Calculated properties

crystal; system; theory; remark; result
the reaction PH* → H* + P* on Al-terminated Ni2Al3(10-11); -; harmonic transition-state theory on r2SCAN+rVV10//rev-vdW-DF2; the same calculation in rev-vdW-DF2 missed its lab check on barriers; "log10 k_f(200 °C) in s⁻¹ 10.1; log10 k_f(300 °C) in s⁻¹ 10.6; log10 k_f(400 °C) in s⁻¹ 10.9; base-10 logarithm of the per-site reverse rate constant in s⁻¹ at 300 °C and unit coverages 0.3"
reaction Ir(CH2CHCHCH2)(Cp)* + O* → Ir(CH2CHCHCH2)* + cyclo[CH(O)CHCHCHCH]* on Ir(111) precovered with 7.4 O per nm²; surface cell area 1.61 nm²; harmonic transition-state theory on RPBE//rev-vdW-DF2; "the barrier may be too high, as the path starts above the reactants' lowest state; the path may rise further; only an estimate, as no saddle converged; may be too fast, as any rise to the separated fragments isn't counted"; "log10 of the forward rate constant in s⁻¹ at 200 °C, per site at unit coverages -14.5; log10 of the forward rate constant in s⁻¹ at 300 °C, per site at unit coverages -9.8; log10 of the forward rate constant in s⁻¹ at 400 °C, per site at unit coverages -6.5"
the reaction Ta(CH3)3Cl2* → Ta(CH3)3Cl* + Cl* on Al-terminated Al3Ta(110) precovered with 17.9 Ta per nm²; 1.4 nm² cell; harmonic transition-state theory on RPBE//rev-vdW-DF2; "it may split as it lands; may be too fast, as any rise to the separated fragments isn't counted"; "log10 k_f(200 °C) in s⁻¹ 10.9; log10 k_f(300 °C) in s⁻¹ 11.2; log10 k_f(400 °C) in s⁻¹ 11.4"
CH₃CH₂I(a) → CH₂CH₂I(a) + H(a) on Ru(0001) precovered with 1.3 hexafluoroacetylacetonato ligands/nm²; 1.59 nm² cell, hfac: hexafluoroacetylacetonate; harmonic transition-state theory on optB88-vdW//rev-vdW-DF2; "the same calculation in rev-vdW-DF2 missed its lab check on clean surfaces' barriers; may be too fast, as any rise to the separated fragments isn't counted; a reactant or product has no intact minimum; further bonds break past the saddle"; "log10 k_f(200 °C) in s⁻¹ 11.4; log10 k_f(300 °C) in s⁻¹ 11.7; log10 k_f(400 °C) in s⁻¹ 11.9"